Computed values

Calculations on BiHfO3Br [C2/m, No. 12] with r2SCANh yield a calculated direct gap Eg^dir of 4.17 eV, a ρ_calc of 7.82 g/cm3 and an E_hull (compound itself excluded from the hull) of 68 meV atom⁻¹.
With GGA-PBE, we obtain for Co2MnS6 [P2_1/c, No. 14] a ΔEf of -0.42 eV per atom.